DFT results

compound & symmetry & system & theory & remark & result \\
\hline
TiMo2RuN4 & P-3m1 & carbon replacing nitrogen (CN) (next to 3 Mo and 3 Ti), sublattice concentration 1/16 & r2SCAN+SOC & doubtful: the cells may differ in a second way, such as a distortion that only some of them made, so their differences needn't come from the stated change & electronic density of states near the Fermi level (within about 0.4 eV) 0.584 states/eV per atom \\
Heusler TaCo2Al & - & indium replacing tantalum (InTa), sublattice concentration 1/8 & PET-OMat-S (machine-learned potential) & - & substitution energy E_sub 0.9 eV \\
Zr4InC2S & P-6m2 & neutral Zr-on-In antisite, 32-atom cell, from the pure elements & DFT-r2SCAN & - & formation energy 1.7 eV \\
Sc2HfRu3 & P-3m1 & neutral antisite ruthenium on the hafnium sublattice (RuHf), 36 atoms/cell & TM & - & electronic density of states near the Fermi level (within about 0.4 eV) 0.667 states/eV per atom \\
Mo7RuN8 & P3m1 & neutral vacancy on the molybdenum sublattice (VMo) (site 1 of 3), 32 atoms/cell & DFT-r2SCAN & - & average outward breathing displacement of the defect's nearest neighbours 0.003 angstrom; maximum host-atom displacement 0.186 angstrom \\
Ta3Mo5 & I4mm & - & DFT-HSE06 & - & electronic density of states near the Fermi level (within about 0.4 eV) 0.431 states/eV per atom \\
(001) ZrMoGe surface & Pnma & d_slab = 12.4 Å & DFT-HSE06 & - & electronic density of states near the Fermi level (within about 0.2 eV) 0.467 states/eV per atom \\
CdSn5S6 & C2/m & - & WC & - & calculated bandgap 0.2 eV \\
La2NiO4 & Cmce & Sc substituting for La, 12.5% Sc & DFT-r2SCAN & - & lattice constant a 5.451 angstrom; b-axis length 12.77 angstrom; c 5.431 angstrom; relative change in volume per atom -0.992 % \\
TiSi2O6 & Cc & - & DFT-PBEsol & - & ΔH_mix relative to SiO2 (C2/c) and TiO2 (C2/c) 11.36 meV atom⁻¹ \\
KIBr2 & R-3m & tellurium replacing bromine (TeBr), sublattice concentration 1/14 & DFT-PBEsol & - & substitution energy E_sub 1.7 eV \\
In2GeTe6 & C2/c & - & DFT-r2SCAN & - & E_f -0.2 eV atom⁻¹ \\
Cs4Cl3Br & I4/mmm & neutral Cl-on-Br antisite, 32-atom cell & HLE16 & - & calculated maximum bandgap in the neighbourhood of the Fermi energy 6.858 eV; calculated energy separation between the highest filled and lowest empty states 6.858 eV \\
TiTaNiAl5 & P4/mmm & cadmium replacing aluminum (CdAl) (next to 8 Al and 4 Ta), sublattice concentration 1/20 & DFT-r2SCAN & doubtful & net spin magnetisation per cell 6.013 Bohr magnetons \\
Ni2InSn2 & Pmmn & - & DFT-PBEsol & without LO-TO splitting & highest Γ-point phonon frequency 200 cm⁻¹ \\
(010) CaAg2GeF8 surface & Cmmm & d_slab = 3.8 Å & DFT-r2SCAN & - & electron affinity (EA) 3.8 eV \\
Hg3AsPCl2 & P1 & - & HSE06+D3 & - & ΔH_mix relative to Hg3As2Cl2 (P-1) and Hg3P2Cl2 (P-1) 4.535 meV atom⁻¹ \\
Li2AgBiCl6 & R3 & neutral antisite bismuth on the lithium sublattice (BiLi) (site 2 of 2), 30 atoms/cell & vdW-DF3-opt2 & - & calculated maximum bandgap in the neighbourhood of the Fermi energy 2.025 eV; calculated energy separation between the highest filled and lowest empty states 2.025 eV \\
Pd3Se2 & Cmcm & - & optB86b-vdW & - & electronic density of states near the Fermi level (within about 0.4 eV) 0.625 states/eV per atom \\
FeCo2F6 & P-31m & copper replacing cobalt (CuCo), sublattice concentration 1/6 & DFT-PBEsol & - & lattice constant a 4.966 angstrom; c 4.702 angstrom; mean dopant–neighbour distance over the 6 closest atoms 2.093 angstrom; relative change in volume per atom 0.274 % \\
(100) SrCo2Ga2 surface & I4/mmm & d_slab = 8.3 Å & PBEsol+DMFT & - & largest lasting magnetic moment of any d shell in the paramagnetic regime 0.692 Bohr magnetons; largest instantaneous d-shell magnetic moment 1.476 Bohr magnetons; mass enhancement factor 1.953 \\
Sc3Ir2Ga4 & C2/m & (110) surface, 7.8 Å film & r2SCAN+SOC & doubtful: it includes the strain energy of another functional's geometry & surface energy γ 1.7 J/m2 \\
PuO2 & Fm-3m & - & DFT-HSE06 & - & largest single-site spin moment (m_max) 3.728 Bohr magnetons \\
B2 TiRu & Pm-3m & lead replacing ruthenium (PbRu), dopant: Pb, 6.25% & r2SCAN+rVV10+SOC & - & electronic density of states near the Fermi level (within about 0.4 eV) 0.367 states/eV per atom \\